Calculated properties

the reaction MoF6* + Si* → MoF5* + SiF* on Mo(111) by rev-vdW-DF2 (remark: this method missed its lab check; the path may rise further; only an estimate, as no saddle converged) => E_TS − E_IS, with the reactants adsorbed separately as the initial state 0.37 eV
reaction Hf(CH3)2Cp2* + H* → Hf(CH3)2(Cp)* + CpH* on Si-terminated HfSi(210) (axes b < c < a) by optB88-vdW//rev-vdW-DF2 (remark: the same calculation in rev-vdW-DF2 missed its lab check; only an estimate, as no saddle converged) => E_TS − E_IS, with the reactants adsorbed separately as the initial state 1.03 eV
NH₃ + I → NH₂ + HI reaction with all species adsorbed on Co/Si-terminated CoSi₂(110) by rev-vdW-DF2 (remark: this method missed its lab check) => E_TS − E_IS, with the reactants adsorbed separately as the initial state 1.43 eV
step in which adsorbed CHCHCCH and adsorbed O react to give adsorbed CHCCHC and adsorbed OH on Rh(100) by optB88-vdW//rev-vdW-DF2 (remark: the same calculation in rev-vdW-DF2 missed its lab check) => E_TS − E_IS, with the reactants adsorbed separately as the initial state 1.24 eV
step in which adsorbed PtF₆ and adsorbed B react to give adsorbed PtF₅ and adsorbed BF on Pt(111) by rev-vdW-DF2 (remark: this method missed its lab check) => E_TS − E_IS, with the reactants adsorbed separately as the initial state 0.40 eV
the reaction Ta(CH3O)5(NH2)* + H* → Ta(CH3O)4(NH2)* + CH3OH* on N-terminated ε-TaN(10-11) by optB88-vdW//rev-vdW-DF2 (remark: the same calculation in rev-vdW-DF2 missed its lab check) => E_TS − E_IS, with the reactants adsorbed separately as the initial state 2.01 eV
Ir(cod)(Cp)* + O* → Ir(cyclo-CCH₂CH₂CHCHCH₂CH₂CH)(Cp)* + OH* step on Ir(211), cod: 1,5-cyclooctadiene by r²SCAN+rVV10//rev-vdW-DF2 (remark: the same calculation in rev-vdW-DF2 missed its lab check; an adsorbate's ring lies on the surface, and has nearly left its metal; the barrier may be far too high, as the path may not begin at the reactant's lowest pose) => E_TS − E_IS, with the reactants adsorbed separately as the initial state 2.61 eV
Zn(C₂H₅)₂F(a) + WOF₃(a) → WO(C₂H₅)F₃(a) + Zn(C₂H₅)F(a) on a W(110) surface by optB88-vdW//rev-vdW-DF2 (remark: the same calculation in rev-vdW-DF2 missed its lab check; an adsorbate has partly split; the path's real top is probably higher; only an estimate, as no saddle converged) => E_TS − E_IS, with the reactants adsorbed separately as the initial state 0.87 eV